[DFT-r2SCAN] monoclinic Cd5Be2STe6 [Cm]: avg. 1NN shell distance (Be site) = 2.411 Å